DFT results

Pd₅SnSi (palladium tin silicide) (P4/mmm, tetragonal), neutral V_Si center, 28-atom cell, from the pure elements; DFT (PBEsol); formation enthalpy: 4.25 eV
Ba3Sr3Sn2PbGe3 (C2); DFT (r2SCAN); average distance between Sn and its 2 nearest neighbours: 2.812 Å; average distance between Pb and its 2 nearest neighbours: 2.894 Å
monoclinic InVO₄ (C2/m, monoclinic), Au_In center (site 1 of 2), 1 in 4; DFT (r2SCAN); ΔE_sub: 5.99 eV
KInO₂ (potassium indium oxide) (P6₃/mmc, hexagonal), (11-20) face, 6.6 Å film; HISS; CBM depth below vacuum: 1.56 eV